Computed values

DFT (PBEsol) gives AlB2-type YB₂ in P6/mmm, no. 191 an E_f of -0.63 eV/atom. r2SCAN+U predicts that Ca₂CoPaO₆ in R-3, no. 148 has an E_f of -2.98 eV/atom. DFT (r2SCAN) gives ScTc in Pm-3m, no. 221 an E_f of -0.01 eV/atom. DFT (LDA) predicts that ilmenite-type TiSnO3 in R-3 has an E_f of -2.63 eV/atom. r2SCAN+D4 predicts that BSBr in Cc, no. 9 has an E_f of -0.48 eV/atom. r2SCAN+rVV10 gives RaZrS3 in Pnma an E_f of -2.13 eV/atom. optB86b-vdW predicts that TlSnSeCl in Pmmn, no. 59 has an E_f of -0.78 eV/atom. DFT (PBEsol) predicts that KYGe4 in P-3m1 has an E_f of -0.41 eV/atom. r2SCAN+rVV10 predicts that HfS₂ in Pa-3, no. 205 has an E_f of -1.55 eV/atom. DFT (r2SCAN) predicts that SrGa₂O₄ in Pnma, no. 62 has an E_f of -2.36 eV/atom. DFT (LDA) gives LiBa2Cd in Fm-3m an E_f of -0.14 eV/atom. r2SCAN+U gives Ni₂CoTeO₆ in R3, no. 146 an E_f of -1.28 eV/atom.